Al3Ir deposited on Al2O3 by DFT (r2SCAN) (remark: a learned potential made the glass; this method failed a lab check: effective work function on HfO₂) => effective work function 3.714 eV
crystalline NbZrN2 deposited on ZrO2 by DFT (r2SCAN) (remark: a learned potential made the glass; this method failed its lab check) => effective work function 3.587 eV
AlNb on amorphous SiO2 by DFT (r2SCAN) (remark: a learned potential made the glass) => effective work function 3.992 eV, work function of the separated electrode 4.208 eV, unrelaxed interfacial separation energy per unit area 1.042 J/m²
IrPt deposited on ZrO2 by DFT (r2SCAN) (remark: a learned potential made the glass; this method failed a lab check: effective work function on HfO₂) => effective work function 5.042 eV
crystalline Mo3HfN4 on amorphous HfSiO4 with 2 O/nm² between them by DFT (r2SCAN) (remark: a learned potential made the glass; this method failed its lab check) => effective work function 4.656 eV
Mo3Ag on amorphous SiO2 by DFT (r2SCAN) (remark: a learned potential made the glass) => effective work function 3.963 eV, work function of the separated electrode 3.995 eV, unrelaxed interfacial separation energy per unit area 0.724 J/m²
largely disordered LaPt deposited on Al2O3, with 4.5 interfacial O atoms per nm² by DFT (r2SCAN) (remark: a learned potential made the glass; this method failed its lab check) => effective work function 3.374 eV
crystalline OsW on amorphous Al2O3 with 7 O/nm² between them by DFT (r2SCAN) (remark: a learned potential made the glass; this method failed its lab check) => effective work function 5.469 eV
crystalline Mo3Cd deposited on ZrO2, with 2 interfacial O atoms per nm² by DFT (r2SCAN) (remark: a learned potential made the glass; this method failed its lab check) => effective work function 3.961 eV
RhZn deposited on ZrO2 by DFT (r2SCAN) (remark: a learned potential made the glass; this method failed a lab check: effective work function on HfO₂) => effective work function 4.138 eV
Zr3Ga deposited on Al2O3 by DFT (r2SCAN) (remark: a learned potential made the glass; this method failed a lab check: effective work function on HfO₂) => effective work function 3.772 eV
SnZr deposited on ZrO2 by DFT (r2SCAN) (remark: a learned potential made the glass; this method failed a lab check: effective work function on HfO₂) => effective work function 3.833 eV